compound & system & functional & γ_surf [J/m^2] \\
\hline
V-phase Sc₂AlSi₂ & (301)-oriented surface & r2SCAN meta-GGA & 1.45 \\